The reaction Al(CH3)3(g) + H* → Al(CH3)2* + CH4(g) (exchange with a surface group; the two bonds swap partners) at a surface C atom on hydrogen-covered (000-1) surface of 4H-SiC (0.98 nm² supercell) was studied in HSE06-D3(BJ)//r2SCAN+rVV10 (remark: its k-points omit Γ, so the gap may be too wide), where its E_LUMO − E_vac of the slab after reaction, with any gaseous byproduct removed equals -1.03 eV.
Within LAK with a full core hole on r2SCAN geometries, an O atom (neighbours Zn at 1.95 Å (which has 5 O), Zn at 1.96 Å (4 O), Zn at 1.97 Å (5 O), Zn at 1.97 Å (4 O)) in amorphous InZnO_x (In/Zn = 1/3) (no defects, quench #2, broadening = 1 eV, energy calibrated to expt. ZnO peak) (remark: such values missed their lab check; a learned potential made the glass) is found to have an O K-edge XANES onset energy at σ = 0.25 Mb of 532.15 eV, an E_centroid (O K-edge XAS, 528–548 eV) of 538.69 eV, an O K-edge XANES peak energy (peak 1 of 3) of 534.8 eV, an O K-edge NEXAFS peak energy (2nd peak out of 3) of 537.3 eV and an O K-edge absorption peak energy (3rd of 3 peaks) of 543.6 eV.
gaseous BMeCl2 (name: dichloro(methyl)borane) was studied in ωB97M-V//ωB97X-D3(BJ) (remark: not checked against measurements; the ion is at best metastable), where its adiabatic electron affinity (EA_a) equals -0.05 eV and its VDE (anion) equals 1.04 eV.
the formation of CH3* and an adsorbed iodine atom from CH3I* on silicon-terminated C49-type TiSi2(021) (Miller indices for a < c < b) was studied in rev-vdW-DF2 (remark: not checked against measurements), where its surface reaction energy ΔE, each adsorbate in its own cell equals -2.04 eV.
Within LAK on r2SCAN geometries, an O atom (bonded to 1 In, 1 Ga and 2 Zn; 3.26 Å from the defect) at an O vacancy (charge +2; the missing O was bonded to 3 In; nearest metals In at 2.3 Å, In at 2.4 Å, In at 3.0 Å, Ga at 3.5 Å and In at 3.6 Å) in low-density a-InGaZnO4 (ρ = 5.53 g/cm³) (remark: such values missed their lab check; a learned potential made the glass; includes a lasting rearrangement of the glass) is found to have a ¹⁷O quadrupolar coupling constant C_Q of -2.00 MHz.
Within r2SCAN with HSE06 band edges + a polaron self-interaction correction, the Ba_Mg defect in B1 MgO (remark: such peaks were too low in GaN) is found to have a peak photon energy emitted if electron capture by the +1 charge state is radiative of 4.26 eV.
the Ga⁺ + CF3 dissociation channel of gaseous Ga(CF3)⁺ was studied in ωB97M-V//ωB97X-D3(BJ) (remark: not checked against measurements), where its dissociation energy (T = 0 K) equals 0.23 eV.
atomic S adsorbed on clean Ge(100)-p(2×2) with buckled dimers (surface coverage 0.78 /nm²) was studied in r2SCAN+rVV10 (remark: this method missed its lab check), where its adsorption energy E_ads (negative = exothermic) equals -4.08 eV.
Within r2SCAN-D4//rev-vdW-DF2, solid C13H36Si4 (SMILES C[Si](C)(C)C([Si](C)(C)C)([Si](C)(C)C)[Si](C)(C)C) (molecular lattice, space group P213, primitive-cell Z = 4) (remark: the same calculation in rev-vdW-DF2 missed its lab check on differences between like compounds; melting and decomposition are ignored) is found to have a log10(p_vap/Pa) at 25 °C of -0.4, a log10(p_vap/Pa) at 75 °C of 1.9, a log10(p_vap/Pa) at 125 °C of 3.6, a log10(p_vap/Pa) at 175 °C of 4.9 and a solid–vapour equilibrium temperature at 1 Torr of 355 K.
Within rev-vdW-DF2, Cu_n (n = 6) on a fluorinated α-Al2O3(0001) slab with 15.3 bridging F per nm² (prior to any reaction with the substrate) (remark: the same calculation in r2SCAN+rVV10 missed its lab check) is found to have an energy of the heaped or upright form less the flat-lying form of 0.24 eV.
Within PBEsol ΔSCF on r2SCAN+rVV10 geometries, a surface O atom (bonded to H and Zr; accepting an H bond from N; 0.4 Å above the adsorbate-free surface's top heavy atom) beside intact adsorbed SiMe3(NHSiMe3) on hydroxylated monoclinic ZrO2(-111) surface (4.5 bridging OH/nm²) (at a coverage of 0.75/nm²) (remark: its lab check passed, but had no case like this; a bond of the surface opens) is found to have a binding energy E_b of the oxygen 1s level with respect to the vacuum level of the surface without adsorbates (calibrated to one measured line) of 535.58 eV and an O 1s BE shift from the substrate signal of 0.75 eV.
Within r2SCAN+rVV10, an m-Hf0.5Zr0.5O2 (-111) slab in vacuum (P21/c, 5 cation layers) (alternating Hf and Zr planes, 4 O replaced by NH per 44 Å² cell on each surface) (remark: not checked against measurements) is found to have a surface stress f_xx (x along the 6.73 Å cell edge, tensile > 0) of 1.79 N/m, a surface stress f_⊥ (perpendicular to the 6.73 Å cell edge, positive for tension) of 2.09 N/m and an absolute off-diagonal component of the surface stress tensor, with one axis along the 6.73 Å cell edge of 0.40 N/m.
Within B2GP-PLYP-D3(BJ)//ωB97X-D3(BJ), gaseous LuCl (name: lutetium monochloride) (remark: not checked against measurements; includes a large, rough spin-orbit shift) is found to have a vertical electron affinity EA_v of 0.20 eV.
An inhibitor layer of methoxytrimethylsilane (bound by SiMe3(OMe) → SiC4H11O* + ½ H2) on clean (110) surface of molybdenum (1.54 nm² slab cell, inhibitor loading 0.7 molecules/nm²) was studied in r2SCAN+rVV10, where its work function equals 3.96 eV.
the gas-phase ion-pair formation e⁻ + WOF4(OMe2) → WOF4⁻ + Me2O⁺ + e⁻ was studied in PBE0-D3(BJ)//ωB97X-D3(BJ) (remark: not checked against measurements), where its 0 K thermochemical limit for the reaction equals 8.10 eV.
the reaction WOBr3* → WBr3* + O* on W(110) was studied in rev-vdW-DF2 (remark: this method missed its lab check; a bond is so stretched that an adsorbate may be little more than its pieces; the barrier may be far too high, as the path may not begin at the reactant's lowest pose; no saddle, as the path falls straight to the products; a reactant or product has no intact minimum; further bonds break past the saddle), where its forward barrier on the proposed reaction coordinate, measured from the adsorbed reactant equals 0.44 eV.
Within r2SCAN+rVV10, the reaction Si-O + H2 → Si-H + H-O of one molecule with one Si-O bond in amorphous HfSiO4 network (one typical site, d(Si–O) = 1.62 Å, ∠Si–O–Si = 133°, attacked Si coordination 4 O, leaving O coordination 2 Si, molecule not yet present) (remark: a learned potential made the glass) is found to have a Bader charge on Si at the site of attack of 3.25 e and a leaving O Bader charge of -1.62 e.
Within PBEsol, wurtzite Ga0.75Sc0.25N containing 50 at.% aluminum relative to total cations (zero external stress, random alloy modelled by one Al24Sc12Ga12N48 SQS, no domain walls) (remark: not checked against measurements) is found to have an elastic stiffness constant C11 of 303 GPa, an elastic stiffness constant C12 of 143 GPa, an elastic stiffness constant C13 of 123 GPa, an elastic stiffness constant C33 of 238 GPa and an elastic stiffness constant C44 of 89 GPa.
A C atom (in C2H7HfO3; bonded to 3 H and O; one of 2 alike) of the adsorbed product of the step O-Hf(OMe)3* + H2O → O-Hf(OH)(OMe)2* + MeOH (earlier: Hf(OMe)4 monomer binds at O-H and loses OMe as MeOH) on hydroxylated m-HfO2(-111) with terminal and bridging OH coverages of 2.3 and 2.3 nm⁻² (at a coverage of 0.76/nm²) was studied in r2SCAN ΔSCF on r2SCAN+rVV10 geometries (remark: its lab check passed, but had no case like this; the product may have lower forms), where its binding energy E_b of the carbon 1s level with respect to the vacuum level of the surface without adsorbates (calibrated to one measured line) equals 291.26 eV.
Ca-substituted wurtzite AlN, 6.25% on cation sites, with 2.08% of N sites vacant to compensate (stress-free, Al45Ca3N47 SQS supercell, one configuration) was studied in LDA (remark: not checked against measurements), where its lattice parameter a equals 3.131 angstrom and its c-axis length equals 4.958 angstrom.
Within rev-vdW-DF2, the reaction RhCl(CO)2(g) + Al(CH3)3(g) → Rh(s) + Al(CH3)2Cl(g) + 2 CO(g) + CH3(g) (remark: this method missed its lab check, putting depositions too far uphill) is found to have an electronic energy change of the reaction, ΔE of 1.06 eV, a Gibbs free energy of reaction at 200 °C and 1 bar partial pressure of each gas of -0.32 eV, a Gibbs free energy of reaction at 300 °C and 1 bar partial pressure of each gas of -0.58 eV and a Gibbs free energy of reaction at 400 °C and 1 bar partial pressure of each gas of -0.83 eV.
The As_Si-Ge_Si complex in α-quartz SiO2 in #154 (charge 0, spin 1/2, about C1 symmetry, nucleus: As with 4 O at 1.73 to 1.86 Å, part of the defect and with the most spin) was studied in r2SCAN on HSE06 geometries (remark: this charge is never the stable one; the isotropic part lacks core polarization; in a test radical the isotropic part was over 25% off the all-electron value), where its A_iso(⁷⁵As) equals 3808 MHz and its axial component T of the As-75 hyperfine tensor (A∥ = a_iso + 2T) equals 76.2 MHz.
Within transition-state theory on r2SCAN+rVV10, the reaction pyrrole → NC4H4* + H* (by N-H scission, opening one of the surface's Si-N bonds) on amorphous Si3N4 with 4.3 NH2 and 4.3 NH per nm² (1.16 nm² cell, gas at 10 Pa) (remark: this method missed its lab check on sticking probabilities; a lower path may exist; its edge-sharing tetrahedra may be unusually reactive; one patch of a glass that a learned potential made; the product can fall back, so it assumes a further step that takes 1 s; the slab has a lower form) is found to have a log10(r_net / s⁻¹) per site at 150 °C, competing reactions neglected of -8.0, a log10(r_net / s⁻¹) per site at 250 °C, competing reactions neglected of -7.0, a log10(r_net / s⁻¹) per site at 350 °C, competing reactions neglected of -7.8 and a log10(r_net / s⁻¹) per site at 450 °C, competing reactions neglected of -8.5.
Within DLPNO-CCSD(T)/CBS//B3LYP-D4 plus ωB97M-V/SMD solvation, the splitting of the silicon–hydrogen bond of SiH2(GeH3)–H (a cluster mimicking SiGe) by the OH⁻ anion in water (1 M etchant, 3 more waters treated explicitly, associative channel) (remark: this method missed its lab check; in ωB97M-V/SMD it lies below a neighboring minimum, so is no barrier from that side) is found to have a ΔG(TS3, H transfer) vs. separated reactants at 25 °C of 58.7 kJ/mol.